Computed values

Within DFT (PBEsol), a (110)-oriented CuAu2Sc3 surface (space group P4/mmm, No. 123) (thickness t = 7.0 Å) is found to have a surface energy of 1.3 J/m2.
Within vdW-DF2, Co2CuAl2 (space group I4/mmm) is found to have a net moment of 0.5 μB/atom.
Within HSE06 hybrid DFT, Au2ScSi (space group Cmcm, No. 63) is found to have a density of states within about 0.2 eV of the Fermi level of 0.279 states/eV per atom.
An Ag-on-Pt substitution in InPt2Mg (space group P4/mmm, No. 123) (sublattice concentration 1/16) was studied in vdW-DF-cx, where its density of states within about 0.4 eV of the Fermi level equals 0.346 states/eV per atom.
Within DFT (PBEsol), a (001)-oriented TiHoGe surface (space group P4/nmm, No. 129) (thickness t = 7.6 Å) is found to have a net moment of 1.1 μB/atom.
A free-standing 2D crystal of Sb2SSeI2 (space group Pm, No. 6) (1 layer thick) was studied in TASK, where its hole mass (harmonic mean over directions) equals 0.931 m_e.
Fe3GaAl2 (space group P4/mmm) was studied in DFT (PBEsol) (remark: doubtful: the average over energy may be far from the value at the Fermi level itself, and can even change the other way), where its spin polarisation near the Fermi level equals -58.76 %.
a (110)-oriented ZnAuCa4 surface (space group P4/mmm, No. 123) (thickness t = 10.3 Å) was studied in r2SCAN meta-GGA, where its mean distance to the nearest neighbour equals 3.024 Å, its distance between the film's outermost nuclei equals 7.919 Å and its shortest distance between two atoms equals 2.970 Å.
An In-on-Zn substitution in Hf2ZnCaN4 (space group Cmcm, No. 63) (sublattice concentration 1/4) was studied in r2SCAN meta-GGA, where its lattice constant a equals 3.261 Å, its lattice constant b equals 10.95 Å, its lattice constant c equals 11.54 Å, its mean distance from the doped site to its 4 nearest neighbours equals 2.089 Å and its change in volume per atom equals 3.002 %.
Within revTPSS, NiAlMoW5 (space group Pmm2, No. 25) is found to have a density of states within about 0.4 eV of the Fermi level of 0.647 states/eV per atom.
A sheet of Ge2ZrF8 (space group C2/m) (3 layers) was studied in HISS (remark: doubtful), where its mean electron mass equals 2.68 m_e.
CdPb2Se3 (space group P-3m1, No. 164) was studied in mBEEF, where its hole mass (harmonic mean over directions) equals 0.380 m_e.